{"compound": "VNi", "space_group": "Pm-3m", "method": "r2SCAN+rVV10", "DOS near EF (about ±0.2 eV) [states/eV per atom]": 1.130, "Fermi velocity averaged over the Fermi surface [10⁵ m/s]": 3.174, "spin polarisation of the electronic states near the Fermi level [%]": 11.15, "largest atomic spin magnetic moment [μ_B]": 1.617}
{"compound": "IrInF6", "space_group": "R-3m", "method": "DFT (PBEsol)", "average electron effective mass [m₀]": 1.23}
{"compound": "TiCoPtAl", "space_group": "Pmma", "system": "uniaxial strain ∥ [010]: -0.75%", "method": "DFT (PBEsol)", "theoretical band gap Eg [eV]": 0.00}
{"compound": "SnGe3Se3Te", "space_group": "Amm2", "method": "HSE06 hybrid DFT", "theoretical band gap Eg [eV]": 0.56}